With PET-MAD-S 1.6 (machine-learned potential), we obtain for LaAlGa2 (#164) (remark: without LO-TO splitting) a highest phonon wavenumber at q = 0 (without LO–TO splitting) of 274 cm-1. Calculations on Nd2CuO4-type La2PdO4 with PET-OMat-S (machine-learned potential) (remark: without LO-TO splitting) yield a highest phonon wavenumber at q = 0 (without LO–TO splitting) of 522 cm-1. Calculations on Cu4PtAl5 (P4/mmm) with MACE-MPA-0 (machine-learned potential) (remark: without LO-TO splitting) yield a highest phonon wavenumber at q = 0 (without LO–TO splitting) of 343 cm-1. Calculations on Ga5NAs4 (#160) with PBEsol (remark: without LO-TO splitting) yield a highest phonon wavenumber at q = 0 (without LO–TO splitting) of 570 cm-1.